Calculated properties

r2SCAN meta-GGA predicts that an O atom (bonded to 2 Ga and 1 Zn; 3.87 Å from the defect) at an O vacancy holding one H (charge -1; as H on metal; the missing O was bonded to 2 In and 1 Zn; nearest metals In at 1.6 Å, In at 1.8 Å, Zn at 2.2 Å, Zn at 2.6 Å and In at 3.4 Å) in low-density amorphous structure of InGaZnO4 at 5.24 grams per cubic centimetre (remark: such values missed their lab check; a learned potential made the glass; metals trap two of the electrons, and in HSE06 such forms are almost never as stable as charge +1; the sign means little, as η is near 1) has an oxygen-17 quadrupolar coupling C_Q of -3.90 MHz and an electric field gradient asymmetry parameter of 0.95.

r²SCAN-D4//ωB97X-D3(BJ) gives the gas-phase dissociative ionization e⁻ + Pt(MeCp)Me2 → PtMe2 + MeCp⁺ + 2 e⁻ (remark: not checked against measurements; a ground state's spin is unsure) a 0 K thermochemical limit for the reaction of 10.07 eV.

DFT (PBEsol) predicts that silicon-vacancy-assisted migration of silicon-site arsenic in C54 TiSi2 (space group Fddd, #70) (path: the lowest for long-range travel along one line) (remark: a rival form or path lies close; not checked against measurements) has an activation energy for migration under hydrostatic strain, volume change -1.5% of 0.956 eV, an activation energy for migration under hydrostatic strain, volume change +1.5% of 0.851 eV, a migration barrier Em (ε_biaxial = -2%, (001) plane) of 1.038 eV, a migration barrier Em (ε_biaxial = +2%, (001) plane) of 0.782 eV, an Em under [100] uniaxial stress at -1% strain of 0.922 eV and an Em under [100] uniaxial stress at +1% strain of 0.880 eV.

RPBE//rev-vdW-DF2 gives CH3CCN(CH3)CH3(ads) → N(CH3)2(ads) + CH3CC(ads) on mixed-terminated (Al/Ni) NiAl(110) (remark: not checked against measurements) a reaction energy with each species adsorbed separately of 0.07 eV.

DFT (PBEsol) predicts that O at the coincidence interface of Ir(111) with TiN(001) (one solute atom per 1.02 nm², matched at 16:11 surface cells, rotated by 4.3°, TiN strained by 3.6% and 0.3%) (remark: not checked against measurements; an idealized interface, with no sites tried inside the TiN) has a segregation energy at the preferred site with respect to the substitutional position in bulk Ir (negative = exothermic) of -2.68 eV.

DFT (PBEsol) gives CaPd3O4 (space group Pm-3n) (r2SCAN structure) (remark: it has a gap, or nearly one, in some functional, so may be no metal) a Fermi velocity averaged over the Fermi surface of 2.22 ×10⁵ m/s.

transition-state theory on ωB97M-V//r²SCAN+rVV10 gives the reaction O-H* + Ru(tmm)(CO)3 → O-Ru(CO)3(tmm·H)* (Ru(tmm)(CO)3 = tricarbonyl(trimethylenemethane)ruthenium) at a full inhibitor layer of bis(dimethylamino)dimethylsilane (bound by SiMe2(NMe2)2 + H* → SiC4H12N* + C2H7N; 1.8 per nm²) on amorphous Al2O3 film surface with an areal OH density of 7.2/nm² (in-plane cell area 1.11 nm², pressure of the gas 10 Pa) (remark: not checked against measurements; an unconfirmed saddle; one patch of a glass that a learned potential made; the slab has a lower form; with estimated vibrations) a log10 of the rate constant from the adsorbed state in s⁻¹ at 250 °C of -3.0.

r2SCAN meta-GGA predicts that a periodically ordered alloy containing 1 P_As per 4 As lattice sites in GaAs (space group F-43m, #216) (cell formula Ga4As3P, SG P-43m, charge 0, shear plane (111), shear direction [11-2], other σij = 0) has a smallest gallium–arsenic separation at maximum stress between atoms that were neighbours at zero strain of 2.43 Å, a maximum Ga–As bond length at peak stress (bonds as defined in the unstrained crystal) of 2.58 Å, a smallest gallium–phosphorus separation at maximum stress between atoms that were neighbours at zero strain of 2.37 Å and a maximum Ga–P bond length at peak stress (bonds as defined in the unstrained crystal) of 2.47 Å.

scalar-relativistic PBE0 predicts that the Tc–Rh pair (neutral atoms, isolated) (lowest state identified, atoms colliding head-on, vs. initial relative kinetic energy) (remark: not checked against measurements) has an internuclear separation at closest approach for E = 1000 eV of 0.686 Å and an internuclear separation at closest approach for E = 3000 eV of 0.4874 Å.

DFT (PBEsol) predicts that the band of the O-H stretch of OH bonded to two Hf (one mode per cell) at the reacting site after the step O-H* + HfBr4 → O-HfBr3* + HBr on hydroxylated m-HfO2(-111) with 2.3 terminal and 2.3 bridging OH groups per nm² (computational cell 1.3 nm² in area) (remark: the product may have lower forms) has an average length of the bonds undergoing the stretching vibration of 0.974 Å.

harmonic transition-state theory on optB88-vdW//rev-vdW-DF2 predicts that the reaction CH3CH2C(O)CCHC* → CH3CHC(O)CCHC* + H* on Mo(110) (remark: the same calculation in rev-vdW-DF2 missed its lab check on barriers) has a log10 k_fwd (s⁻¹) at 200 °C of 6.1, a log10 k_fwd (s⁻¹) at 300 °C of 7.3, a log10 k_fwd (s⁻¹) at 400 °C of 8.0 and a log10 of the reverse rate constant in s⁻¹ at 300 °C, per site at unit coverages of 5.3.

a mean-field microkinetic model on rev-vdW-DF2 (worse than guessing on published processes) gives thermal atomic layer deposition of Ru on Ru(0001) using RuCl4, O2 and CH3OH, pulsed in that order (doses: 10 Pa for 2 s then 100 Pa for 10 s then 100 Pa for 10 s, with 5 s purges) (remark: this model missed its lab check; no growth of Ru, with solid RuO2 favoured; that may be false, as this functional puts deposition too far uphill; the outcome rests on a by-product's vapour pressure, which is very unsure) a net Ru loading per cycle at T = 400 °C of 0.00 atoms/nm².